Calculated properties

We ran PBEsol on the (100) face of YIrSi3 [No. 107] (6.2 Å slab) and found that its density of states within about 0.2 eV of the Fermi level is 0.409 states/eV per atom.
We ran r2SCAN+rVV10 on Zr2FeSi2 [No. 127] and found that its density of states within about 0.2 eV of the Fermi level is 0.627 states/eV per atom.
We ran rev-vdW-DF2 on the (010) face of LaIrIn2 [No. 63] (5.1 Å slab) and found that its density of states within about 0.2 eV of the Fermi level is 0.904 states/eV per atom.
We ran MACE-MPA-0 (machine-learned potential) on Sc6AsP2Sb3 [No. 12] and found that its bulk modulus is 76 GPa.
We ran PBEsol on Sr2Zn2BiAsF2 [No. 74] and found that its highest zone-centre vibration of the computed cell is 292.1 cm⁻¹.
We ran PBEsol on KV2Cl6 [No. 162] and found that its formation energy is -1.48 eV/atom.
When GaP0.5As0.5 (alloy, F-43m) is measured, the smallest direct gap is 2.04 eV (polycrystal, 1e+17 carriers per cm³, 300 K, electroreflectance). When the (010) face of Ga2PAs [No. 11] (13.7 Å slab) is calculated with HSE06, the calculated smallest direct gap is 1.389 eV.
We ran HSE12s on KLiCrO4 [I-4] and found that its calculated smallest direct gap is 4.921 eV.
When indium replacing tin (In(Sn)) in YScPd4Sn2 [No. 166] (1 of 8 replaced) is calculated with SCAN+rVV10 (remark: doubtful: it includes the strain energy of another functional's geometry), the substitution energy is 0.10 eV.
We ran HSE06 on a neutral In vacancy (12-fold site) in Ca3In4Ge2 [P31m] (27-atom cell) and found that its density of states within about 0.4 eV of the Fermi level is 0.266 states/eV per atom.
We ran BEEF-vdW on NaCl-type PuBi (remark: not the ground state) and found that its volume is 34.5 Å³/atom.
We ran vdW-DF3-opt1 on V2WSi6 [C222] (remark: doubtful: it includes the strain energy of another functional's geometry) and found that its formation energy is -0.42 eV/atom.